DFT results

r2SCAN on HSE06 geometries predicts that the (Ga_Si + Cr_i) complex in Si-I (charge 0, spin 5/2, about C3v symmetry, nucleus: Cr with 9 Si at 2.50 to 2.76 Å and 1 Ga at 2.51 Å, part of the defect and with the most spin) (remark: not checked against measurements) has a chromium-53 nuclear quadrupole coupling constant (NQCC) of 2.63 MHz.